Calculated properties

r2SCAN+rVV10 gives a free-standing (011) slab of polar orthorhombic (Pca21) Hf$_{0.5}$Zr$_{0.5}$O$_{2}$ with 8 cation layers (polar axis c, Hf and Zr in alternate planes, with 1 × (3 O replaced by 2 N) on each face per 37 Å² cell) (remark: not checked against measurements; includes the effect of the field from its faces' net charge) an excess energy per surface area (mean of both faces, relative to the crystal and free NH3 and H2O at 0 K) of 3.846 J/m² and an energy relative to the bulk monoclinic (P21/c) phase and free NH3 and H2O at 0 K of 1163.2 meV per cation. r2SCAN + T-matrix and Boltzmann transport gives W$_{Al}$ in 2H-AlN (N$_{defect}$ = 1e20 cm^-3, charge state +3, free-carrier scattering omitted) (remark: this method missed its lab check on dopants that give free carriers; the defect's scattering is probably a little low) a mean phonon-defect scattering rate (2 THz) of 7.8 ns⁻¹, a mean phonon-defect scattering rate (3 THz) of 140 ns⁻¹, a mean phonon-defect scattering rate (4 THz) of 440 ns⁻¹, a mean phonon-defect scattering rate (6 THz) of 140 ns⁻¹, a mean phonon-defect scattering rate (8 THz) of 150 ns⁻¹ and a mean phonon-defect scattering rate (12 THz) of 200 ns⁻¹.